{"compound": "near-interface H interstitial in nitrided SiO2/4H-SiC on the polar faces", "system": "4.7 Å into the 4H-SiC from interface 2, the C face, (000-1), of 4H-SiC against nitrided SiO2, bonded to 1 C at charge +1, bonded to 4 Si at charge -1", "method": "HSE", "remark": "one site in one model; a metastable level; this method missed its lab check", "E_t − E_v (+1/0), 4H-SiC [eV]": 2.34, "+1/0 defect level measured down from the conduction-band bottom of 4H-SiC [eV]": 0.80, "ε(+1/0) − E_VBM, a-SiO2 [eV]": 4.66, "(+1/0) charge transition level below the CBM of amorphous SiO2 [eV]": 2.81}